Simulation summary

With LAK, we obtain for Ge2H6KRb (space group Pm) a ΔH_mix relative to KGeH3 (P21/m) and RbGeH3 (P21/m) of 2.246 meV atom⁻¹.